Formula, Case, Theory, Remark, Result
zircon (ZrSiO₄), "vacant O site (VO), total magnetic moment 0 μB for q = 0 and 1 μB for q = -1", DD-r2SCAN, such values missed their lab check, emission FWHM at 0 K for hole capture in charge state -1 0.54 eV
amorphous In-Ga-O with In:Ga = 1:5, "O atom (bonded to 1 In and 3 Ga; 2.37 Å from the defect) at interstitial H (charge -1; as H on metal; nearest metals Ga at 1.7 Å, In at 1.8 Å, Ga at 2.3 Å, In at 2.8 Å and Ga at 3.6 Å)", HSE06 on r2SCAN geometries, such values missed their lab check; a learned potential made the glass; usually not the lowest form at this charge, ¹⁷O C_Q 2.88 MHz
MgO, "Au incorporated on the Mg sublattice (AuMg), total magnetic moment 0 μB for q = +3 and 1 μB for q = +2", hybrid DFT (HSE06), "such barriers missed their lab check, and real ones can be far lower", "classical hole trapping barrier from configuration-coordinate potential energy curves, defect charge +2 before capture 0.10 eV; Eb (Marcus), hole capture, q = +2 0.10 eV"
interstitial O near the interface of amorphous Al2O3 on amorphous InGa3Zn2O8, "3.6 Å into the amorphous Al2O3 from interface 1, bonded to 1 Al + 1 O at charge +1, bonded to 4 Al at charge -2", TASK, one site in one model; the same calculation in HSE06 missed its lab check, "disproportionation energy U_eff for 2 D^q → D^(q+1) + D^(q−1), q = 0 1.21 eV; disproportionation energy U_eff for 2 D^q → D^(q+1) + D^(q−1), q = -1 0.31 eV"